DFT (r2SCAN) run on Os4AlSi3 (R3), (10-14) surface finished: surface energy σ = 2.60 J/m2
r2SCAN+rVV10 run on KIn₂PTe₂(0 0 1) surface (P4̄m2) (remark: may be polar) finished: surface energy σ = 0.64 J/m2
DFT (r2SCAN) run on CaBe₂Zn₉(1 1 0) surface (I4₁/amd) finished: surface energy σ = 1.20 J/m2
DFT (r2SCAN) run on Co2B (I4/mcm), (111) surface finished: surface energy σ = 2.87 J/m2
DFT (r2SCAN) run on ZnAl3 (Pm-3m), (210) surface finished: surface energy σ = 1.01 J/m2
DFT (r2SCAN) run on Cu₂Pt₄SiB₂S₁₀(1 0 1) surface (P222₁) (remark: may be polar) finished: surface energy σ = 0.84 J/m2
DFT (r2SCAN) run on BaPbLa2Ga2O8 (P21), (111) surface finished: surface energy σ = 0.91 J/m2
r2SCAN+rVV10 run on NaAgIn2Se4 (P2/m), (110) surface finished: surface energy σ = 0.51 J/m2
DFT (r2SCAN) run on CaAs₂O₆(101̄2) surface (P3̄1m) finished: surface energy σ = 0.95 J/m2
DFT (r2SCAN) run on ZnAl₂SnN₄(1 0 2) surface (I4̄) finished: surface energy σ = 2.16 J/m2
r2SCAN+rVV10 run on LiBiSe₂(2 0 1) surface (P4₁2₁2) finished: surface energy σ = 0.38 J/m2
r2SCAN+rVV10 run on Mg₂Be₈Se₇S₃(1 0 0) surface (P4̄m2) finished: surface energy σ = 0.72 J/m2